formula  space group  case  method  remark  result
SiO2/Si(001) under 1.5% biaxial compressive strain  -  Si atom (bonded to 1 O at 1.62 Å and 3 Si at 2.30 to 2.31 Å; bonded to the added O; 7.4 Å into the Si from the interface) at interstitial O (charge 0; 8.1 Å into the Si from the interface) in a stack  PBEsol ΔSCF on HSE06 geometries  atoms' shifts narrowly missed their lab check; one small model of the interface; the frozen core made Si's shifts 12% too large in test molecules  binding-energy shift of the Si 2p photoemission line from its mean position in the defect-free Si interior 0.42 eV; initial-state term of the Si 2p XPS chemical shift, measured from the mean peak position within the Si layer of the defect-free model 0.14 eV; Si 2p XPS shift, screening part (ref. average peak position inside defect-free silicon) 0.28 eV
nitrided SiO2 on 4H-SiC(11-20)  -  Si atom (bonded to 1 H at 1.49 Å and 4 O at 1.67 to 1.75 Å; bonded to the added H; 3.5 Å into the amorphous SiO2 from the interface) at interstitial H (charge -1; 3.5 Å into the amorphous SiO2 from the interface) in a stack  HSE06 ΔSCF  atoms' shifts narrowly missed their lab check; one small model of the interface; the frozen core made Si's shifts 12% too large in test molecules  EB(Si 2p, with defect) − EB(Si 2p, same atom without defect) -2.29 eV
SiO2 on the polar faces of GaN  -  Si atom (bonded to 3 O at 1.62 to 1.65 Å and 1 Ga at 2.49 Å; 2.9 Å from the defect's centre; 1.7 Å into the amorphous SiO2 from the interface at the Ga face (0001) of GaN) at an O vacancy with added H (charge -1; 0.9 Å into the amorphous SiO2 from the interface at the Ga face (0001) of GaN) in a stack  PBEsol ΔSCF on HSE06 geometries  atoms' shifts narrowly missed their lab check; one small model of the interface; atoms move off their sites; the frozen core made Si's shifts 12% too large in test molecules  ΔEB(Si 2p) referenced to the average line position inside the a-SiO2 layer without the defect -1.89 eV; initial-state Si 2p CLS vs. the mean line of the defect-free a-SiO2 interior -0.89 eV; ΔBE(Si 2p), final-state component, w.r.t. avg. BE inside defect-free a-SiO2 -1.00 eV
SiO2/strained-Si0.75Ge0.25(001) (in-plane lattice constant of Si)  -  Si atom (bonded to 1 O at 1.68 Å, 2 Si at 2.34 to 2.46 Å and 1 Ge at 2.44 Å; 1.4 Å from the defect's centre; 0.9 Å into the amorphous SiO2 from the interface) at an O vacancy (charge 0; 1.8 Å into the amorphous SiO2 from the interface) in a stack  r2SCAN ΔSCF on HSE06 geometries  atoms' shifts narrowly missed their lab check; one small model of the interface; the alloy is an ordered stand-in; the frozen core made Si's shifts 12% too large in test molecules; includes this model's interface dipole  EB(Si 2p) − ⟨EB⟩(Si 2p inside defect-free Si0.75Ge0.25) 1.15 eV
Si4O5N2 on Si(001)  -  Si atom (bonded to 1 O at 1.62 Å, 2 N at 1.70 to 1.77 Å and 1 S at 2.12 Å; bonded to the added S; 3.6 Å into the amorphous Si4O5N2 from the interface) at an N dangling bond (backed by two Si) with S in place of the N (charge 0; 4.0 Å into the amorphous Si4O5N2 from the interface) in a stack  r2SCAN ΔSCF on HSE06 geometries  atoms' shifts narrowly missed their lab check; one small model of the interface; the frozen core made Si's shifts 12% too large in test molecules  EB(Si 2p, with defect) − EB(Si 2p, same atom without defect) 0.03 eV
cubic yttrium(III) oxide  Ia-3  defect pair of a Hf atom occupying an Y lattice site and a Si atom occupying an Y lattice site, charge 0, on the Y site with 6 O at 2.25 to 2.33 Å, atom: Si with 3 O at 1.70 to 1.71 Å and 3 Y at 2.91 to 3.02 Å, part of the defect  HSE06 ΔSCF on r2SCAN geometries  such values missed their lab check; the frozen core may make Si's shifts 10 to 20% too large  Si 2p binding energy minus that of silicon substituting for yttrium in charge state +1 -1.67 eV